Simulation summary

Within DFT (r2SCAN), Hf1 Si1 Y1 (#129) is found to have a density of states at the Fermi level with spin-orbit coupling of 0.61 per eV per atom and a binding energy per atom relative to free atoms (SOC included) of 5.59 eV atom⁻¹. Hf2 Ir1 Ni3 Si4 (#115) was studied in DFT (r2SCAN), where its density of states at the Fermi level with spin-orbit coupling equals 0.29 per eV per atom and its binding energy per atom relative to free atoms (SOC included) equals 5.88 eV atom⁻¹. Au2 Ir1 Mg5 (#55) was studied in DFT (r2SCAN), where its density of states at the Fermi level with spin-orbit coupling equals 0.22 per eV per atom. Within DFT (r2SCAN), Ir1 Ni4 Pd3 (#139) is found to have a density of states at the Fermi level with spin-orbit coupling of 0.94 per eV per atom.